When CdMg2Se2Te (Cmc2_1) (ε_[100] = -2%, uniaxial) is calculated with DFT (PBEsol), the strain energy per atom is 1.450 meV/atom and the uniaxial stress (tension positive) is -0.811 GPa.
When Sc2SSe2 (Immm) ((001) biaxial strain, ε = -1.5%) is calculated with DFT (PBEsol), the strain energy per atom is 5.492 meV/atom and the average in-plane stress (tensile positive) is -2.579 GPa.
When Zr2CO (R-3m) (-1% uniaxial strain along [0001]) is calculated with SevenNet-0 (machine-learned potential), the strain energy per atom is 0.723 meV/atom and the uniaxial stress (tension positive) is -1.766 GPa.
When Sb2Se2Te (R-3m) (-3% strain along the [0001] axis, no transverse cell relaxation) is calculated with DFT (LDA), the strain energy per atom is 5.637 meV/atom and the uniaxial stress (tension positive) is -2.291 GPa.
We ran PET-OMAD-S (machine-learned potential) on ZnNaSeH (R-3m) ((11-20) biaxial strain, ε = -1.5%) and found that its strain energy per atom is 1.612 meV/atom and its average in-plane stress (tensile positive) is -0.967 GPa.
We ran PET-OMat-S (machine-learned potential) on Zn2STe (P3m1) (-1.5% uniaxial strain along [0001]) and found that its strain energy per atom is 1.636 meV/atom and its uniaxial stress (tension positive) is -1.389 GPa.
We ran DFT (PBEsol) on AlInN2 (I-42d) (-1.5% strain along the [001] axis, no transverse cell relaxation) and found that its strain energy per atom is 2.189 meV/atom and its uniaxial stress (tension positive) is -3.337 GPa.
When Sb2SSeTe (P2_1/m) ((010) biaxial strain, ε = +3%) is calculated with rVV10, the strain energy per atom is 7.696 meV/atom and the average in-plane stress (tensile positive) is 1.179 GPa.
When TiHf2S6 (P-3m1) (+2% (0001) biaxial strain, out-of-plane dimension fixed) is calculated with rVV10, the strain energy per atom is 8.638 meV/atom and the average in-plane stress (tensile positive) is 3.055 GPa.
When aluminum thiophosphate (AlPS4) (I-4) ((001) biaxial strain, ε = +1%) is calculated with DFT (LDA), the strain energy per atom is 0.270 meV/atom and the average in-plane stress (tensile positive) is 0.204 GPa.
When AuAsO2 (P21/m) (-0.8% biaxial strain in the (001) plane) is calculated with DFT (r2SCAN), the strain energy per atom is 0.354 meV/atom and the average in-plane stress (tensile positive) is -0.468 GPa.
We ran AM05 on LaCu2InO4 (P-3m1) (+3% biaxial strain in the (0001) plane) and found that its strain energy per atom is 12.41 meV/atom and its average in-plane stress (tensile positive) is 4.183 GPa.